DFT results

compound, space group, theory, remark, formation enthalpy [eV/atom]
RuW2AlN4, P3m1, PET-OMat-S (machine-learned potential), -, -0.3
Sr4PdPt3As4, C2, r2SCAN, -, -1.2
Ni2 Te1, P6_3/mmc, MACE-MPA-0 (machine-learned potential), -, 0.0
Ba1 Cu2 S3 Se1 Si1, P1, AM05, doubtful: it includes the strain energy of another functional's geometry, -0.8
MgBeZn2Se4, P3m1, PBEsol, -, -0.8
As1 Bi1 Cs4 Sb4, Fmm2, r2SCAN-L, doubtful: it includes the strain energy of another functional's geometry, -0.5
S4 Sn5 Te1, C2/m, optB88-vdW, doubtful: it includes the strain energy of another functional's geometry, -0.5
As3 In5 P1 Sb1, Imm2, PET-MAD-S 1.6+D3(BJ) (machine-learned potential), -, -0.3
Cu3 S4 Sr1, Cmmm, r2SCAN+D3(BJ)-ATM, -, -0.7
P1 Pd1 Sc1, F-43m, r2SCAN, -, -1.1
As2 Ba1 Cu2 Sr1, P-3m1, r2SCAN+SOC, -, -0.9
Ga4 N2 P1 Sb1, P-4m2, LDA, -, -0.2